DFT results

DFT-HSE06 run on InAl4N2As3 (R3m) finished: calculated band gap E_g = 0.00 eV
MACE-MPA-0 (machine-learned potential) run on Ca3La6BC2Ge3 (C2/m) finished: volume = 26.1 A^3/atom
HISS run on Fe3B (Pnma) finished: calculated band gap E_g = 0.00 eV
DFT-PBEsol run on YInRu2O7 (Imma) (remark: not the ground state) finished: density of electronic states g(E) within roughly 0.4 eV on either side of the Fermi level = 0.652 states/eV per atom, spin polarization P close to the Fermi level = -26.96 %, maximum local spin moment = 0.779 Bohr magnetons
DFT (LDA) run on Ir3Ge (Fm-3m) finished: volume = 14.2 A^3/atom
PBEsol+DMFT run on Co5PtNi2 (I4/mmm) finished: largest long-lived d-shell local moment in the paramagnetic state = 0.994 Bohr magnetons, instantaneous d-shell moment (maximum over sites) = 1.681 Bohr magnetons, quasiparticle mass renormalization = 2.448
DFT-r2SCAN run on GeZr3SnO10 (R3m), on the lattice of HfZr3SnO10 finished: directional harmonic mean hole mass ⟨1/m_h*⟩⁻¹ = 2.228 mₑ
DFT-r2SCAN run on Ba2SH2 (I4/mmm) finished: formation enthalpy = -1.29 eV atom⁻¹